Computed values

compound & space group & method & volume-specific absorption cross-section σ$_{abs}$/V of a small sphere in H₂O (400–700 nm) [μm²/μm³] & volume-specific absorption cross-section σ$_{abs}$/V of a small sphere in H₂O (700–1350 nm) [μm²/μm³] \\
\hline
IrScY & Pnma, orthorhombic & r2SCAN & 14 & 5.7 \\
Pd$_{2}$AsO$_{6}$ & P4$_{2}$/mnm, tetragonal & r2SCAN & 15 & 10 \\
Pd$_{2}$Y$_{2}$Ge$_{3}$ & Cmcm, orthorhombic & r2SCAN & 13 & 5.6 \\
ZnLa$_{2}$Sr & P4/mmm, tetragonal & r2SCAN & 27 & 5.7 \\
YGeSe & P4/nmm, tetragonal & r2SCAN & 24 & 4.4 \\
MgPd8In2 & C2/m & r2SCAN & 20 & 5.2 \\
Ga$_{4}$ZnSc$_{5}$ & P4/mmm, tetragonal & r2SCAN & 13 & 3.2 \\
AuPd$_{8}$Te$_{2}$ & C2/m, monoclinic & r2SCAN & 17 & 4.4 \\
CuNi$_{2}$ & I4/mmm, tetragonal & r2SCAN & 16 & 3.1 \\
SnIn$_{3}$Cu$_{8}$ & R3m, rhombohedral & r2SCAN & 12 & 2.1 \\
MgY$_{2}$LaN & P4/mmm, tetragonal & r2SCAN & 22 & 7.5 \\
Al$_{2}$Mg$_{5}$Ba & Immm, orthorhombic & r2SCAN & 12 & 4.5 \\
Zr$_{4}$C$_{2}$S & R-3m, rhombohedral & r2SCAN & 16 & 5.1 \\
Ni2Al2Si & Pmmn & r2SCAN & 17 & 8.1 \\
Yb4Ge3Si & Pmm2 & r2SCAN & 13 & 9.3 \\
Nb$_{5}$Si & Cmmm, orthorhombic & r2SCAN & 12 & 3.0 \\